DFT results

We ran r2SCAN+rVV10 on the (001) face of calcium zinc oxide Ca4ZnO5 (I4, tetragonal) and found that its surface energy is 0.92 J/m2.
We ran r2SCAN+rVV10 on the (112) face of Sr-Mg-Cu compound Sr2MgCu2 (Immm, orthorhombic) and found that its surface energy is 0.70 J/m2.
When the (100) face of Cu2CdSnTe2S2 (C2, monoclinic) is calculated with DFT-r2SCAN, the surface energy is 0.26 J/m2.
When the (112) face of Fe-Ni-Pt compound Fe3Ni3Pt2 (Pmmm, orthorhombic) is calculated with DFT-r2SCAN, the surface energy is 2.06 J/m2.
We ran DFT-r2SCAN on the (10-11) surface of FeVTe2 (P-3m1) and found that its surface energy is 0.81 J/m2.
When the (110) surface of PtPb2 (I4/mcm) is calculated with DFT-PBEsol, the surface energy is 0.50 J/m2.
When the (213) face of Nb-Mo-Ru compound Nb3Mo2Ru (P4/mmm, tetragonal) is calculated with DFT-r2SCAN, the surface energy is 2.87 J/m2.
When the (101) face of chalcopyrite NaPN2 (I-42d, tetragonal) is calculated with DFT-r2SCAN, the surface energy is 1.82 J/m2.
When the (0001) face of Ni-Ga compound Ni2Ga (P63/mmc, hexagonal) (without spin polarization) is calculated with DFT-r2SCAN (remark: perhaps lowered by a distortion), the surface energy is 1.76 J/m2.
We ran r2SCAN+U on the (012) surface of Mg4Mn5Te3O18 (P-1) and found that its surface energy is 1.14 J/m2.
When the (103) face of calcium copper arsenide CaCu4As3 (P4/mmm, tetragonal) is calculated with DFT-r2SCAN, the surface energy is 0.57 J/m2.
When the (213) surface of CaLa2S4 (I-42d) is calculated with r2SCAN+rVV10, the surface energy is 0.92 J/m2.